Calculated properties

Formula  Space group  System  Functional  Remark  Result
hydroxyl-covered monoclinic ZrO2(-111) with a bridging OH density of 4.5 × 10¹⁴ cm⁻²  -  N atom (in C6H18HfN3; bonded to 2 C and Hf) of the adsorbed product of the step O-H* + Hf(NMe2)4 → O-Hf(NMe2)3* + HNMe2, at a coverage of 0.75/nm²  r²SCAN ΔSCF on r²SCAN+rVV10 geometries  not checked against measurements; the product may have lower forms  core-level N 1s binding-energy shift (relative to N bonded to 2 C and Hf in gaseous Hf(NMe2)4) -0.73 eV; initial-state part of the N 1s shift (relative to N bonded to 2 C and Hf in gaseous Hf(NMe2)4) 0.16 eV; final-state (screening) part of the N 1s shift (relative to N bonded to 2 C and Hf in gaseous Hf(NMe2)4) -0.89 eV
CH2CH(a) → C2H2(a) + H(a) on the Si-terminated (111) face of NiSi2  -  -  rev-vdW-DF2  -  C-H distance in the transition state (breaking bond) 1.81 Å; magnitude of the transition state's imaginary frequency (rigid slab) 916 cm-1; net Bader charge on the adsorbate in the transition state -1.69 e; zero-point correction to the forward barrier -0.18 eV
the gas-phase reaction HfCp(NMe2)3 + HF → HfF(NMe2)3 + CpH  -  -  PBE0-D3(BJ)  -  magnitude of the transition state's imaginary frequency 709 cm-1; F-H distance in the transition state (breaking bond) 1.155 Å; Hf-C distance in the transition state (breaking bond) 3.602 Å; C-H distance in the transition state (forming bond) 1.410 Å; Hf-F distance in the transition state (forming bond) 2.170 Å
gas-phase abstraction Ir(acac)(CO)2 + H → Ir(CH3C(O)CHC(CH2)O)(CO)2 + H2  -  acac: acetylacetonate  r²SCAN-D4//ωB97X-D3(BJ)  the same calculation in ωB97M-V missed its lab check on transition metals' reaction enthalpies  reaction enthalpy at 298 K -58.2 kJ/mol
electron-induced loss of a singly charged chlorine cation from gas-phase Ta(GeH3)Cl4 leaving neutral Ta(GeH3)Cl3 and 2 free electrons  -  -  ωB97M-V//ωB97X-D3(BJ)  not checked against measurements  thermochemical threshold energy at 0 K 16.77 eV
breakdown of MoO(CH2CHCHCH2) already adsorbed on molybdenum (110) into MoO* and CH2CHCHCH2*  -  -  harmonic transition-state theory on rev-vdW-DF2  this method missed its lab check on barriers; close to its periodic image, so may depend on the cell's size  log10 of the forward rate constant in s⁻¹ (200 °C) 2.9; log10 of the forward rate constant in s⁻¹ (300 °C) 4.8; log10 of the forward rate constant in s⁻¹ (400 °C) 6.1
otherwise clean AlN(11-20)  -  reaction NH2* → NH* + H* (decomposition of an adsorbed fragment; the group's H moves to a surface N atom that is three or more bonds from its site, and its N atom bonds to a surface Al atom that is two bonds from its site) at two bonded surface atoms (Al-NH2 and N-H), 1.07 nm² cell  r²SCAN+rVV10  not checked against measurements  reaction energy 1.61 eV
Si(100)-p(2×2) (clean, buckled dimers)  -  I atom (bonded to Hf, and to Si of the surface; one of 2 alike) of intact adsorbed HfI4, at a coverage of 0.85/nm²  HSE06 ΔSCF on r²SCAN+rVV10 geometries  its lab check passed, but had no case like this  core-level I 3d5/2 binding energy (from the vacuum level of the adsorbate-free surface, calibrated to one measured line) 625.31 eV
amorphous In-Ga-Zn oxide (In:Ga:Zn = 3:2:1)  -  In atom (neighbours O at 2.06, 2.11, 2.12, 2.13, 2.40 and 2.47 Å; nearest metal In at 3.11 Å; 4.9 Å from the defect) at an O vacancy (charge +1; the missing O was bonded to 2 In and 2 Ga; nearest metals Ga at 1.8 Å, Ga at 1.9 Å, In at 2.2 Å, In at 2.4 Å and Ga at 3.5 Å)  r²SCAN  a learned potential made the glass; this form is never the stable one in HSE06  net s spin on the atom (in its PAW sphere) 0.004 electrons; net p spin on the atom (in its PAW sphere) 0.005 electrons; net d spin on the atom (in its PAW sphere) 0.002 electrons
isolated neutral H–Hf atom pair  -  best candidate found for the electronic ground state  scalar-relativistic r²SCAN  -  energy of the next electron configuration found above the lowest (0.8 Å apart) 0.32 eV; energy of the next electron configuration found above the lowest (0.9 Å apart) 0.30 eV; energy of the next electron configuration found above the lowest (1 Å apart) 0.25 eV; energy of the next electron configuration found above the lowest (1.1 Å apart) 0.19 eV; energy of the next electron configuration found above the lowest (1.2 Å apart) 0.14 eV; energy of the next electron configuration found above the lowest (1.3 Å apart) 0.10 eV
B2 RuGa  Pm-3m  r²SCAN geometry  r²SCAN + SOC  -  mean Fermi velocity 6.80 ×10⁵ m/s
regular O site near the interface between amorphous InGa3Zn2O8 and amorphous Al2O3 on top of it  -  1.2 Å into the amorphous Al2O3 from interface 2, total charge +1, reaction: O-H → H on another O, sought towards the channel's middle  r²SCAN + harmonic transition-state theory  one path at one site in one model; only H's modes are counted; no tunnelling; not checked against measurements  kinetic isotope effect on the forward rate, hydrogen over deuterium (at 125 °C) 3.4; kinetic isotope effect on the forward rate, hydrogen over deuterium (at 400 °C) 2.3
wurtzite AlN containing 16.7 at.% scandium relative to total cations  -  (0001)-oriented film at -3% biaxial strain, single Al40Sc8N48 special quasirandom structure  r²SCAN+rVV10  -  density 3.463 g/cm³; effective polar phonon frequency (perpendicular to c) 678 cm-1; effective polar phonon frequency (along c) 608 cm-1
gas-phase reaction Cu(guan)2 → Cu(guan) + guan  -  guan: N,N'-diisopropyl-2-dimethylamidoguanidinato  a collision-limit estimate on ωB97M(2)//PBE0-D3(BJ)  not checked against measurements  log10 of an upper bound on the high-pressure rate constant in s⁻¹ (200 °C) -8.8; log10 of an upper bound on the high-pressure rate constant in s⁻¹ (300 °C) -3.5; log10 of an upper bound on the high-pressure rate constant in s⁻¹ (400 °C) 0.1
amorphous HfO2 surface with an OH density of 6.7 nm⁻²  -  reaction [C2H3O2]* + Ru(tmm)(CO)3 → [C2H3O2]Ru(tmm)(CO)2* + CO (Ru(tmm)(CO)3 = tricarbonyl(trimethylenemethane)ruthenium) at a full inhibitor layer of acetic acid (bound by AcOH + OH* → C2H3O2* + H2O; 6.7 per nm²), surface cell area 1.19 nm², p = 10 Pa  transition-state theory on ωB97M-V//r²SCAN+rVV10  not checked against measurements; an unconfirmed saddle; one patch of a glass that a learned potential made; with estimated vibrations  Arrhenius activation energy of the reaction from the adsorbed state (250 °C) 1.87 eV; log10 of the rate constant of the reaction from the adsorbed state in s⁻¹ (250 °C) -4.8; log10 of the reverse rate constant in s⁻¹ (250 °C) 4.3; log10 of the reaction probability per collision (250 °C) -16.7
pristine Ir(111)  -  O atom (in C6H5CoO; bonded to C) of the adsorbed product of the step CoCp(CO)2 → Co(C5H5)(CO)* + CO*, at a coverage of 0.98/nm²  r²SCAN ΔSCF on r²SCAN+rVV10 geometries  not checked against measurements; the product may have lower forms  core-level O 1s binding-energy shift (relative to O bonded to C in gaseous CoCp(CO)2, after adding the adsorbate-free surface's work function) -2.52 eV; initial-state part of the O 1s shift (relative to O bonded to C in gaseous CoCp(CO)2, after adding the adsorbate-free surface's work function) 0.19 eV; final-state (screening) part of the O 1s shift (relative to O bonded to C in gaseous CoCp(CO)2, after adding the adsorbate-free surface's work function) -2.71 eV
gaseous TiCl4  -  name: titanium tetrachloride  binary-encounter-Bethe (BEB) theory on Hartree-Fock orbitals with an ωB97M-V threshold  not checked against measurements; Hartree-Fock's electronic state may differ from DFT's  total electron-impact ionization cross section at 12 eV 0.0489 Å²; total electron-impact ionization cross section at 15 eV 1.23 Å²; total electron-impact ionization cross section at 20 eV 5.05 Å²; total electron-impact ionization cross section at 30 eV 9.93 Å²; total electron-impact ionization cross section at 50 eV 13.9 Å²; total electron-impact ionization cross section at 70 eV 14.7 Å²
gaseous SiCpCl2  -  name: dichloro(cyclopentadienyl)silicon  ωB97M-V//ωB97X-D3(BJ)  not checked against measurements  vertical ionization energy 8.28 eV; adiabatic ionization energy 6.36 eV; vertical electron affinity 1.64 eV; adiabatic electron affinity 2.75 eV; anion vertical detachment energy 3.49 eV
CO adsorbed on fluorinated α-Al2O3(0001), with 15.3 bridging F per nm²  -  coverage 0.73 per nm², intact  RPA+rSE@PBEsol//r²SCAN+rVV10  not checked against measurements  adsorption energy (negative if bound) -0.09 eV
WC  P-6m2  tungsten-site silver (AgW), rich limits from the elemental reference phases or the onset of spontaneous vacancy formation, neglecting secondary compound phases  PBEsol on r²SCAN geometries  not checked against measurements  solution energy (W-rich, Ag from bulk Ag) 5.68 eV; solution energy (C-rich, Ag from bulk Ag) 5.18 eV
Ge  -  substitutional oxygen dopant (OGe)  r²SCAN  -  distance from the O atom to its nearest neighbour, Ge (charge 0) 1.92 Å; displacement of the O atom from the lattice site (charge 0) 0.65 Å; distance from the O atom to its nearest neighbour, Ge (charge -1) 1.85 Å; displacement of the O atom from the lattice site (charge -1) 1.02 Å; distance from the O atom to its nearest neighbour, Ge (charge -2) 1.85 Å; displacement of the O atom from the lattice site (charge -2) 1.37 Å
amorphous In-Ga-Zn oxide (In:Ga:Zn = 2:1:1)  -  O atom (bonded to 2 Ga and 1 Zn; to 1 In, 2 Ga and 1 Zn without the defect; 1.97 Å from the defect) at interstitial H (charge -1; as a hydroxyl; nearest metals Ga at 2.4 Å, Ga at 2.7 Å, In at 2.7 Å, Ga at 2.8 Å and Ga at 3.1 Å)  r²SCAN  such values missed their lab check; a learned potential made the glass; the structure isn't a minimum in HSE06; it may ionize in a larger cell; metals trap two of the electrons, and in HSE06 such forms are almost never as stable as charge +1  quadrupole coupling C_Q of ¹⁷O 3.95 MHz; field-gradient asymmetry η 0.88
single Sb atom on freestanding 1H-MoSe2 monolayer with one Se vacancy in the top Se layer  -  at the saddle point for penetration through the sheet  r²SCAN+rVV10  -  height above the sheet's mid-plane -1.66 Å; Bader charge of Sb 0.35 e; Hirshfeld moment of Sb 0.06 μB; net spin moment 1 μB; shortest Sb-Se distance 2.48 Å; shortest Sb-Mo distance 2.66 Å
underdense amorphous InGaZnO4 of density 5.24 g/cm³  -  O atom (bonded to 2 In and 1 Zn; to 2 In, 1 Ga and 1 Zn without the defect; 3.37 Å from the defect) at an O vacancy holding one H (charge +1; as H on metal; the missing O was bonded to 2 Ga and 1 Zn; nearest metals Ga at 1.8 Å, Ga at 2.1 Å, Zn at 2.7 Å, In at 3.6 Å and In at 3.9 Å)  HSE06 on r²SCAN geometries  such values missed their lab check; a learned potential made the glass  quadrupole coupling C_Q of ¹⁷O 3.10 MHz
bare W(110)  -  WOCl4 adsorbed, 1.13 nm² cell  transition-state theory on optB88-vdW//r²SCAN+rVV10  not checked against measurements; the adsorbed molecule has a nearly broken bond  Arrhenius activation energy of molecular desorption (250 °C) 4.49 eV; log10 of the rate constant of molecular desorption in s⁻¹ (150 °C) -35.4; log10 of the rate constant of molecular desorption in s⁻¹ (250 °C) -25.1; log10 of the rate constant of molecular desorption in s⁻¹ (350 °C) -18.2; log10 of the rate constant of molecular desorption in s⁻¹ (450 °C) -13.2
F-43m InP containing 6.1×10²⁰ cm⁻³ of Cd_In defects (3.12% of In sites)  -  regular array of uncharged dopant atoms, r2SCAN+rVV10-optimized cell of the undoped host, spin-orbit effects omitted  TASK on r²SCAN geometries  not checked against measurements  shift of the valence band edge on doping (aligned at the host's cores) 0.086 eV; spectral weight kept by the valence band edge 97 %; share of the valence band edge on Cd 2.3 %; shift of the conduction band edge on doping (aligned at the host's cores) 0.061 eV; spectral weight kept by the conduction band edge 98 %; share of the conduction band edge on Cd 0.6 %
reaction Ru(dmbd)(CO)3* + O* → Ru(dmbd)(CO)2* + CO2* on Ru(0001) precovered with 5.0 O per nm²  -  1.59 nm² cell, dmbd: 2,3-dimethylbutadiene  harmonic transition-state theory on rev-vdW-DF2  this method missed its lab check on clean surfaces' barriers; only an estimate, as no saddle converged; may be too fast, as any rise to the separated fragments isn't counted  log10 of the forward rate constant in s⁻¹ (200 °C, per site at unit coverages) -6.3; log10 of the forward rate constant in s⁻¹ (300 °C, per site at unit coverages) -2.8; log10 of the forward rate constant in s⁻¹ (400 °C, per site at unit coverages) -0.2
tetragonal-phase (P4mm) PbTiO3(001) with RuO2-terminated SrRuO3(001) top and bottom contacts shorted together  -  17 cation planes thick, ending in PbO, cubic perovskite SrRuO3 strained to fit the film, abrupt single-domain model, with Sr in place of all the outermost cations at its top interface, polarized away from the top interface  LDA on r²SCAN+rVV10 geometries  not checked against measurements; sensitive to spin; a band edge is near the Fermi level in r2SCAN+rVV10, so carriers may spill into the film  out-of-plane electric field in the film (negative if it opposes the polarization) -4.1 MV/cm
bare Ru(0001) versus hydroxylated monoclinic ZrO2(-111), with 4.5 bridging OH per nm²  -  initial uptake of bis(ethylcyclopentadienyl)ruthenium after the inhibitor trimethoxy(propyl)silane (100 Pa; a full layer wherever it stays), precursor at 10 Pa  transition-state theory on r²SCAN+rVV10 (no better than guessing on published processes)  this method missed its lab check on sticking probabilities; first steps on ideal surfaces, not a film's selectivity; this approach missed its lab check on selectivity; uptake on Ru(0001) is rough; uptake on ZrO2 may be too low  log10 of the uptake rate on Ru(0001) over that on ZrO2 (150 °C) 38.9; log10 of the uptake rate on Ru(0001) over that on ZrO2 (250 °C) 31.5; log10 of the uptake rate on Ru(0001) over that on ZrO2 (350 °C) 26.5
clean Ge(001)-2x1  -  reaction Ga (adatom) + Ge (top layer) → Ga (top layer) + Ge (adatom) (an adatom's exchange into the top layer), in-plane supercell area 2.56 nm²  HSE06-D3(BJ)//r²SCAN+rVV10  not checked against measurements  activation barrier 0.93 eV; reverse barrier 0.56 eV
an isolated pair of neutral Pd and Tl atoms  -  lowest electronic state found, spin-unrestricted  scalar-relativistic PBE0  unlike r2SCAN's  net number of unpaired spins (0.5 Å apart) 3
SiO2 in the amorphous state  -  reaction Si-O + NH3 → Si-NH2 + H-O of one molecule with one Si-O bond, one site chosen for a low-lying TS, d(Si–O) = 1.63 Å, ∠Si–O–Si = 143°, 4 O on the attacked Si, 2 Si on the leaving O  PBE0-D3(BJ) on r²SCAN+rVV10 geometries  barely checked against measurements; a learned potential made the glass; probably about 0.2 eV too low, to judge by coupled cluster on molecules  transition-state energy (relative to the free gas and the empty glass) 0.37 eV